Calculated properties

At the optB86b-vdW on r²SCAN geometries level, Sb solute in WC (space group P-6m2) (rich limits set by the pure elements or spontaneous vacancies, ignoring other compounds) (remark: the same calculation in r2SCAN missed its lab check) shows an equilibrium activation energy of diffusion by W vacancies, from its most stable site (W-rich) of 9.92 eV, an equilibrium activation energy of diffusion by C vacancies, from its most stable site (W-rich) of 7.74 eV, an equilibrium activation energy of diffusion by W vacancies, from its most stable site (C-rich) of 9.42 eV and an equilibrium activation energy of diffusion by C vacancies, from its most stable site (C-rich) of 9.21 eV.